First-principles data

According to transition-state theory on RPBE//r2SCAN+rVV10, the reaction O-Sn(tBu)(NMe2)2* + NH3 → O-Sn(tBu)(NH2)(NMe2)* + HNMe2 (co-reactant's ligand exchange; following O-H* + Sn(tBu)(NMe2)3 → O-Sn(tBu)(NMe2)2* + HNMe2; the grafted Sn is bonded to one O of the surface) on hydroxylated α-cristobalite SiO₂(101) (single silanols, 4.9 OH/nm²) (1.63 nm² surface cell) (remark: r2SCAN+rVV10 missed its lab check on barriers; a lower path may exist) has a log10 of the rate of crossing the barrier in s⁻¹ (from the gas at 1 Torr, per free site, 100 °C) of -9.8, a log10 of the rate of crossing the barrier in s⁻¹ (from the gas at 1 Torr, per free site, 200 °C) of -7.4, a log10 of the rate of crossing the barrier in s⁻¹ (from the gas at 1 Torr, per free site, 300 °C) of -5.8, a log10 of the rate of crossing the barrier in s⁻¹ (from the gas at 1 Torr, per free site, 400 °C) of -4.6, a log10 of the rate constant of crossing the barrier in s⁻¹ (from the adsorbed state, 100 °C) of -2.7 and a log10 of the rate constant of crossing the barrier in s⁻¹ (from the adsorbed state, 200 °C) of 0.4.
At the transition-state theory on r2SCAN+rVV10 level, the etch step H2O2(g) → H2O (near the surface, with no covalent bond to it) + O (on the site's neighbour Si and a further Si), with the surface's Si-Si and P-Si parted (the first reaction of H2O2 near the Si-Si back bond of (*Si)2(*SiH)SiH; doped with P; P in place of a subsurface Si, two bonds from the site) on H-terminated Si(100)-(2×1) (one H per dimer atom) (1.18 nm² supercell) (remark: this method missed its lab check on barriers; a state is metallic, and so sensitive to the k-mesh; another bond may react more easily; for very heavy doping, and the dopant's effect is uncertain by about 0.1 eV) shows a log10 of the rate of crossing the barrier in s⁻¹ (from the gas at 1 Torr, per free site, 25 °C) of 4.9, a log10 of the rate of crossing the barrier in s⁻¹ (from the gas at 1 Torr, per free site, 250 °C) of 4.4, a log10 of the rate of crossing the barrier in s⁻¹ (from the gas at 1 Torr, per free site, 600 °C) of 4.4, a log10 of the rate constant of crossing the barrier in s⁻¹ (from the adsorbed state, 25 °C) of 10.3 and a log10 of the rate constant of crossing the barrier in s⁻¹ (from the adsorbed state, 250 °C) of 11.7.
At the transition-state theory on RPBE//r2SCAN+rVV10 level, the etch step (*Ge)2(*GeH)Ge(SH) + HCl(g) → (*Ge)2(*GeH)GeCl + H2S(g) (HCl replacing SH) on Ge(100)-(2×1), with one SH and one H on each dimer, and every SH on the same side of the row (at the Ge that starts bonded to S at 2.27, Ge at 2.45, Ge at 2.46 and Ge at 2.51 Å, whose 2.27 Å bond breaks, 1.28 nm² cell) (remark: r2SCAN+rVV10 missed its lab check on barriers) shows a log10 of the rate of crossing the barrier in s⁻¹ (from the gas at 1 Torr, per free site, 25 °C) of -14.4, a log10 of the rate of crossing the barrier in s⁻¹ (from the gas at 1 Torr, per free site, 250 °C) of -7.2 and a log10 of the rate of crossing the barrier in s⁻¹ (from the gas at 1 Torr, per free site, 600 °C) of -3.3.
According to transition-state theory on HSE06-D3(BJ)//r2SCAN+rVV10, the reaction H2(g) + CH3* → H* + CH4(g) (exchange with a surface group; the molecule's H atom bonds to the surface group's C atom, and the rest of the molecule stays on the surface) at a surface In atom at the trench's edge on otherwise clean InAs(001)-β2(2×4) (a neighbouring As bears H, 2.96 nm² cell) (remark: not checked against measurements) has a log10 of the rate of crossing the barrier in s⁻¹ (from the gas at 1 Torr, per free site, 400 °C) of -6.9, a log10 of the rate of crossing the barrier in s⁻¹ (from the gas at 1 Torr, per free site, 550 °C) of -5.1 and a log10 of the rate of crossing the barrier in s⁻¹ (from the gas at 1 Torr, per free site, 700 °C) of -3.9.